Computed values

At the r²SCAN level, interstitial boron at the Σ = 9 (221)[1-10] symmetrical tilt grain boundary in NiAl with the CsCl structure (energetically preferred site, 0.74 nm² of boundary area per solute atom) shows a solute-to-nearest-Ni distance for the B solute of 1.96 Å, a solute-to-nearest-Al distance for the B solute of 2.12 Å and a Voronoi polyhedral volume of the B solute atom of 8.5 Å^3.

At the r²SCAN level, B interstitial at the (111) twin boundary in MnP-type NiSi (energetically preferred site, 1.14 nm² of boundary area per solute atom) shows a solute-to-nearest-Ni distance for the B solute of 2.00 Å, a solute-to-nearest-Si distance for the B solute of 2.11 Å, a QTAIM charge of the B solute of -0.72 e and a Voronoi polyhedral volume of the B solute atom of 9.0 Å^3.